Simulation summary

compound	symmetry	case	theory	remark	result
monoclinic C4H8N2O3	P21, monoclinic	at 1 GPa	HSE06+D3	-	calculated smallest valence-to-conduction band gap at the same k-point 6.168 eV; hole effective mass mh* harmonically averaged over directions 2.024 m₀
tetragonal K2InH5	P4/mmm, tetragonal	-	HSE06	-	calculated smallest valence-to-conduction band gap at the same k-point 2.486 eV; arithmetic mean of the Voigt and Reuss shear moduli 9.53 GPa; Young's modulus (Voigt–Reuss–Hill average) 24.13 GPa; c11 32.96 GPa; c12 1.54 GPa; c13 9.25 GPa
tetragonal Ba3HfSnO7	I4mm, tetragonal	-	mBJ	-	calculated smallest valence-to-conduction band gap at the same k-point 4.339 eV
monoclinic Ba2AlGeP	P21/m, monoclinic	on the lattice of Ba2AlSnP	LDA	-	calculated smallest valence-to-conduction band gap at the same k-point 0.275 eV
La2TaNbO8	C2	-0.8% biaxial strain in the (100) plane	r2SCAN	-	calculated smallest valence-to-conduction band gap at the same k-point 4.416 eV
trigonal La3LuSc2O9	P3m1, trigonal	-3% biaxial strain in the (0001) plane	MS0	-	calculated smallest valence-to-conduction band gap at the same k-point 3.648 eV
triclinic Cs2AlGaC4O12	P-1, triclinic	+2% uniaxial strain along [100], other dimensions held	HSE06	-	calculated smallest valence-to-conduction band gap at the same k-point 6.072 eV; median ħω of optical transitions 14.72 eV
Pt2Ge2TeSe	P21	-1% uniaxial strain along [010]	evGW0@r2SCAN	-	calculated smallest valence-to-conduction band gap at the same k-point 1.546 eV
rhombohedral K3TeO3F3	R3, rhombohedral	-	SOGGA11-X	-	calculated smallest valence-to-conduction band gap at the same k-point 6.795 eV
monoclinic Pb2Hf2ZrO8	C2/m, monoclinic	at 10 GPa	HSE06	-	calculated smallest valence-to-conduction band gap at the same k-point 4.467 eV; median ħω of optical transitions 8.719 eV
tetragonal Cs2InF5	P4/mmm, tetragonal	+1.5% biaxial strain in the (001) plane	RS-DDH	-	calculated smallest valence-to-conduction band gap at the same k-point 9.859 eV
orthorhombic GeH3BrClF	Pnma, orthorhombic	-	rVV10	-	calculated smallest valence-to-conduction band gap at the same k-point 2.204 eV
tetragonal Tl2SCl4Br2	I4/mmm, tetragonal	on the lattice of Tl2SeCl4Br2	HSE06	-	calculated smallest valence-to-conduction band gap at the same k-point 2.914 eV
monoclinic Sb2AsS2	C2/m, monoclinic	+0.75% biaxial strain in the (001) plane	LDA	doubtful: the gap is so narrow that the bands may be crossed or inverted	calculated smallest valence-to-conduction band gap at the same k-point 0.181 eV
monoclinic C6H4BrNO	P21, monoclinic	-	B3LYP	-	calculated smallest valence-to-conduction band gap at the same k-point 2.867 eV
rhombohedral Ca3CrO6	R3, rhombohedral	-	HSE06	-	calculated smallest valence-to-conduction band gap at the same k-point 2.198 eV; median ħω of optical transitions 4.248 eV